Computed values

r²SCAN predicts that an O atom (bonded to 1 In and 2 Ga; to 2 In and 2 Ga without the defect; 3.33 Å from the defect) at an O vacancy (charge +2; the missing O was bonded to 2 In and 1 Ga; nearest metals In at 2.3 Å, In at 2.3 Å, Ga at 2.4 Å, Zn at 2.6 Å and Zn at 3.4 Å) in In-Ga-Zn oxide (amorphous, 4:2:3 metal atomic ratio) (remark: not checked against measurements; a learned potential made the glass; without the cell's charged background, about 0.2 eV higher per unit of positive charge; with the core hole its sign may differ) has an initial-state contribution to the O 1s binding energy shift from the average over O atoms in the defect-free film of 0.29 eV and an O 1s BE shift (initial state only, same atom, defective minus pristine) of -0.32 eV. r²SCAN gives an O atom (bonded to 1 In and 2 Zn; 1.83 Å from the defect) at an O vacancy (charge +2; the missing O was bonded to 2 In, 1 Ga and 1 Zn; nearest metals In at 2.4 Å, In at 2.5 Å, Zn at 2.5 Å, Ga at 2.9 Å and Ga at 3.4 Å) in amorphous InGaZnO4 cooled from the melt at 3 K/ps (remark: not checked against measurements; a learned potential made the glass; without the cell's charged background, about 0.2 eV higher per unit of positive charge; with the core hole its sign may differ) an initial-state contribution to the O 1s binding energy shift from the average over O atoms in the defect-free film of -0.14 eV and an O 1s BE shift (initial state only, same atom, defective minus pristine) of 0.12 eV. r²SCAN predicts that an O atom (bonded to 1 In and 3 Zn; 3.39 Å from the defect) at interstitial H (charge +1; as a hydroxyl; nearest metals Ga at 2.5 Å, Zn at 2.6 Å, In at 2.7 Å, Zn at 2.8 Å and In at 3.0 Å) in amorphous In-Ga-Zn oxide (In:Ga:Zn = 2:1:1) (remark: not checked against measurements; a learned potential made the glass; includes a lasting rearrangement of the glass; without the cell's charged background, about 0.2 eV higher per unit of positive charge; with the core hole its sign may differ) has an initial-state contribution to the O 1s binding energy shift from the average over O atoms in the defect-free film of 0.25 eV and an O 1s BE shift (initial state only, same atom, defective minus pristine) of 0.16 eV. r²SCAN predicts that an O atom (bonded to 2 In and 1 Ga; 3.64 Å from the defect) at an O vacancy holding two H (charge 0; as two H on metals; the missing O was bonded to 3 In; nearest metals In at 1.9 Å, In at 2.1 Å, In at 2.1 Å, In at 3.7 Å and In at 3.7 Å) in amorphous indium-gallium oxide (3:1 In:Ga) (remark: not checked against measurements; a learned potential made the glass; with the core hole its sign may differ) has an initial-state contribution to the O 1s binding energy shift from the average over O atoms in the defect-free film of -0.60 eV and an O 1s BE shift (initial state only, same atom, defective minus pristine) of 0.07 eV. r²SCAN gives an O atom (bonded to 1 Ga and 3 Zn; 3.61 Å from the defect) at interstitial H (charge +1; as a hydroxyl; nearest metals In at 2.5 Å, Zn at 2.5 Å, Zn at 2.5 Å, Zn at 2.7 Å and In at 2.8 Å) in In-Ga-Zn oxide (amorphous, 1:1:4 metal atomic ratio) (remark: not checked against measurements; a learned potential made the glass; includes a lasting rearrangement of the glass; without the cell's charged background, about 0.2 eV higher per unit of positive charge; with the core hole its sign may differ) an initial-state contribution to the O 1s binding energy shift from the average over O atoms in the defect-free film of 0.29 eV and an O 1s BE shift (initial state only, same atom, defective minus pristine) of 0.25 eV. r²SCAN gives an O atom (bonded to 3 In and 1 Zn; 2.80 Å from the defect) at interstitial H (charge -1; as H on metal; nearest metals Zn at 1.7 Å, In at 2.0 Å, Zn at 2.7 Å, In at 2.8 Å and In at 3.2 Å) in amorphous indium-zinc oxide (2:1 In:Zn) (remark: not checked against measurements; a learned potential made the glass; usually not the lowest form at this charge; without the cell's charged background, about 0.2 eV higher per unit of positive charge; with the core hole its sign may differ) an initial-state contribution to the O 1s binding energy shift from the average over O atoms in the defect-free film of 0.25 eV and an O 1s BE shift (initial state only, same atom, defective minus pristine) of -0.02 eV. r²SCAN predicts that an O atom (neighbours In at 2.11 Å (which has 5 O), In at 2.12 Å (6 O), In at 2.13 Å (6 O), In at 2.34 Å (6 O)) in amorphous In2O3 (defect-free, quenched sample 3) (remark: not checked against measurements; a learned potential made the glass) has an initial-state contribution to the O 1s binding energy shift from the average over O atoms in the defect-free film of 0.44 eV. r²SCAN gives an O atom (bonded to 1 In and 2 Ga; 3.14 Å from the defect) at interstitial H (charge -1; as H on metal; nearest metals In at 1.9 Å, In at 1.9 Å, Ga at 2.7 Å, Zn at 3.0 Å and Zn at 3.0 Å) in amorphous In-Ga-Zn oxide (In:Ga:Zn = 3:1:1) (remark: not checked against measurements; a learned potential made the glass; usually not the lowest form at this charge; includes a lasting rearrangement of the glass; without the cell's charged background, about 0.2 eV higher per unit of positive charge; with the core hole its sign may differ) an initial-state contribution to the O 1s binding energy shift from the average over O atoms in the defect-free film of -0.12 eV and an O 1s BE shift (initial state only, same atom, defective minus pristine) of 0.14 eV. r²SCAN predicts that an O atom (bonded to 2 In and 1 Ga; 2.70 Å from the defect) at interstitial H (charge -1; as H on metal; nearest metals In at 1.8 Å, In at 2.0 Å, In at 3.0 Å, Ga at 3.0 Å and Zn at 3.2 Å) in In-Ga-Zn oxide (amorphous, 2:1:2 metal atomic ratio) (remark: not checked against measurements; a learned potential made the glass; usually not the lowest form at this charge; without the cell's charged background, about 0.2 eV higher per unit of positive charge; with the core hole its sign may differ) has an initial-state contribution to the O 1s binding energy shift from the average over O atoms in the defect-free film of -0.76 eV and an O 1s BE shift (initial state only, same atom, defective minus pristine) of -0.31 eV. r²SCAN gives an O atom (bonded to 1 In and 2 Ga; 3.33 Å from the defect) at interstitial H (charge -1; as a hydroxyl; nearest metals In at 2.6 Å, In at 2.7 Å, Ga at 2.9 Å, Ga at 3.0 Å and Ga at 3.2 Å) in amorphous indium-gallium oxide (1:2 In:Ga) (remark: not checked against measurements; a learned potential made the glass; metals trap two of the electrons, and in HSE06 such forms are almost never as stable as charge +1; includes a lasting rearrangement of the glass; without the cell's charged background, about 0.2 eV higher per unit of positive charge; with the core hole its sign may differ) an initial-state contribution to the O 1s binding energy shift from the average over O atoms in the defect-free film of -0.29 eV and an O 1s BE shift (initial state only, same atom, defective minus pristine) of -0.01 eV. r²SCAN gives an O atom (bonded to 1 Ga and 2 Zn; 3.82 Å from the defect) at interstitial H (charge +1; as a hydroxyl; nearest metals Zn at 2.2 Å, Ga at 2.5 Å, Ga at 2.8 Å, Zn at 2.8 Å and In at 3.0 Å) in In-Ga-Zn oxide (amorphous, 3:1:2 metal atomic ratio) (remark: not checked against measurements; a learned potential made the glass; without the cell's charged background, about 0.2 eV higher per unit of positive charge; with the core hole its sign may differ) an initial-state contribution to the O 1s binding energy shift from the average over O atoms in the defect-free film of -0.18 eV and an O 1s BE shift (initial state only, same atom, defective minus pristine) of -0.14 eV. r²SCAN predicts that an O atom (bonded to 3 Ga; 3.54 Å from the defect) at an O vacancy (charge 0; the missing O was bonded to 3 Ga; nearest metals Ga at 1.4 Å, Ga at 1.5 Å, Ga at 2.3 Å, Ga at 2.7 Å and Ga at 3.4 Å) in amorphous indium-gallium oxide (1:5 In:Ga) (remark: not checked against measurements; a learned potential made the glass; includes a lasting rearrangement of the glass; with the core hole its sign may differ) has an initial-state contribution to the O 1s binding energy shift from the average over O atoms in the defect-free film of -0.06 eV and an O 1s BE shift (initial state only, same atom, defective minus pristine) of -0.08 eV.